Calculated properties

## c-BN, (Va_N–Mg_B) defect complex, defect charge +1, electron spin 1/2, point symmetry close to C_3v
r2SCAN on HSE06 geometries results
spin population summed over all B atoms: 0.60 electrons
spin population summed over all Mg atoms: 0.16 electrons
spin population summed over all N atoms: 0.24 electrons